Simulation summary

Formula & Case & Theory & Remark & Activation barrier from the adsorbed reactant [eV] \\
\hline
elementary step *NH → *H + *N on Mo(111) & - & optB88-vdW//rev-vdW-DF2 & the same calculation in rev-vdW-DF2 missed its lab check & 0.84 \\
reaction Ir(hfac)* → Ir(CF3C(O)CC(CF3)O)* + H* on Ir(111) & hfac: hexafluoroacetylacetonate & RPBE//rev-vdW-DF2 & - & 2.58 \\